Simulation summary

crystal, symmetry, system, theory, remark, result, lab value
ScInO3(0001) surface, R-3, film thickness 4.7 Å, LDA, -, surface energy γ 1.49 J/m², -
GaAl2PAs2, Cm, "neutral missing aluminum atom (next to 2 As and 2 P), calculated in a cell of 36 atoms", PBEsol0, "doubtful: the moment doesn't fit the electron count, so bands are partly filled on this k-mesh", calculated largest eigenvalue gap in the neighborhood of the Fermi level 1.205 eV; calculated electronic gap between occupied and empty levels 0.000 eV; total spin moment m_s of the cell 1.5 μB; highest spin magnetic moment among all atomic sites 0.265 μB, -
MoFeP(100) surface, Pnma, film thickness 5.9 Å, MACE-MPA-0 (machine-learned potential), -, surface energy γ 2.78 J/m², -
BaGe3, R-3m, -, PBE, -, volume 25.6 A^3/atom, -
ZrTe2, P-3m1, "sheet, 3 layers", PBE+D3(BJ), -, energy of cleavage 0.61 J/m², -
cubic sodium thiophosphate(001) surface, -, film thickness 13.8 Å, PBEsol, -, average nearest-neighbor distance 2.341 Å; film thickness (nucleus to nucleus) 12.90 Å; shortest nearest-neighbor distance 2.045 Å, -
aluminum arsenide(001) surface, Pa-3, film thickness 7.0 Å, HSE06@PBE, -, calculated bandgap energy 2.37 eV, bulk AlAs (F-43m): band gap 2.16 eV (approximate)
Al2NP, R3m, "neutral missing phosphorus atom, biaxially strained by +0.75% in the (0001) plane (ordered-cell indices), supercell of 28 atoms, chemical potentials of the pure elements", PBEsol+D3(BJ), doubtful: it includes the strain energy of another functional's geometry, ΔE_f 1.85 eV, -
orthorhombic zinc germanium nitride(100) surface, Pna2_1, film thickness 8.2 Å, HSE06@PBE, -, calculated lowest direct bandgap 2.314 eV, bulk ZnGeN2 (Pna21): band gap 3.4 eV (direct)
titanium monosilicide(010) surface, Cmmm, film thickness 8.2 Å, r²SCAN, -, average DOS within approximately ±0.2 eV of the Fermi level 0.749 states/eV per atom, -
NaGdO2(001) surface, I4_1/amd, film thickness 5.3 Å, PBE, -, average nearest-neighbor distance 2.281 Å; film thickness (nucleus to nucleus) 3.039 Å; shortest nearest-neighbor distance 2.207 Å, -
BiSbSe3, R3m, "free-standing 2D crystal, 1L nanosheet", LDA, doubtful: it includes the strain energy of another functional's geometry, ΔH_f -0.25 eV per atom, -
InAl3AsSb3, R3m, -, LAK, doubtful: it includes the strain energy of another functional's geometry, ΔH_f -0.27 eV per atom, -
MgCdZn3S5, R3m, -, LDA, -, cell parameter a 3.838 Å; cell parameter along the c axis 47.52 Å; calculated density 4.053 g/cc; average nearest-neighbor distance 2.323 Å; shortest nearest-neighbor distance 2.282 Å, -
RuCoNiSi6, Imm2, -, PET-OMat-S (machine-learned potential), without LO-TO splitting, maximum zone-center phonon frequency (no LO-TO splitting) 363 cm-1, -
Si2GeSn, P3m1, -, HSEsol, "doubtful: the step to a band edge, which was taken from another method's bands, may not hold here", calculated bandgap energy 0.00 eV, -
C54 TiSi2, Fddd, "Hf substituting for Ti, 1 in 12", PBE, -, average DOS within approximately ±0.4 eV of the Fermi level 0.364 states/eV per atom, -
ZrSnS4, P3m1, "Al substituting for Sn, 1 in 4", SevenNet-0+D3(BJ) (machine-learned potential), -, substitutional energy -1.09 eV, -
IrRhO4, Cmmm, -, RPBE, -, ΔH_f -0.72 eV per atom, -
GaAl3PSb3, Amm2, -, PBE, -, volume 27.6 A^3/atom, -
NbSiC2, Cm, -, PBEsol, -, average DOS within approximately ±0.4 eV of the Fermi level 0.347 states/eV per atom, -
GaAl4P3As2(100) surface, Imm2, film thickness 7.9 Å, PBE0@PBE, -, VBM depth below vacuum 6.31 eV, -
AuAlC2N4(010) surface, C2/m, film thickness 7.9 Å, PBEsol, -, VBM depth below vacuum 5.55 eV, -
Li2ScBiS4(010) surface, C2/m, film thickness 3.8 Å, PBE, -, average nearest-neighbor distance 2.407 Å; film thickness (nucleus to nucleus) 2.390 Å; shortest nearest-neighbor distance 2.379 Å, -